Within r2SCAN+D3(BJ), O4TiV (space group I41md) is found to have a magnetization M of 0.17 Bohr magnetons per atom. Co5FeGa4(110) (space group P4/mmm) (6.0 Å film) was studied in GGA-PBEsol, where its magnetization M equals 0.55 Bohr magnetons per atom.